Computed values

S₆SeSn₂TaTeV (P3m1, #156)
functional: rVV10
formation energy: -0.61 eV per atom